B4 Be1 Np1 [Pbam] by r2SCAN => formation energy -0.39 eV per atom
MoSeS [P-3m1] by r2SCAN+D4 => formation energy -0.87 eV per atom
Cu2CdO3 [Pmmn] by r2SCAN => formation energy -0.89 eV per atom
La3Sb2Te [Immm] by r2SCAN => formation energy -1.68 eV per atom
KNaThF6 [P-3] by r2SCAN => formation energy -3.87 eV per atom
filled β-Mn-type Mo3Ni2N by r2SCAN => formation energy -0.27 eV per atom
As1 Pd8 Rh1 [Cmcm] by PBE => formation energy -0.14 eV per atom
Hf2 N2 Nb1 [I4/mmm] by PBE => formation energy -1.27 eV per atom
Fe3 In1 S2 Sn1 [R-3m] by r2SCAN => formation energy -0.24 eV per atom
Cl1 Hf3 N3 Se1 [R3m] by r2SCAN+rVV10 => formation energy -2.04 eV per atom
Li1 Mn1 Ni1 Sn1 [F-43m] by r2SCAN => formation energy -0.32 eV per atom
Al1 I1 La2 Zn1 [P63mc] by PBE => formation energy -0.74 eV per atom
MgFeGe [Pnma] by r2SCAN => formation energy -0.10 eV per atom
Li1 O3 Pu1 [P63/mmc] by r2SCAN => formation energy -2.73 eV per atom
As2 Mg1 Mn3 [P-4m2] by r2SCAN => formation energy -0.32 eV per atom
Mo3 O8 Tl1 [P-3m1] by r2SCAN => formation energy -1.95 eV per atom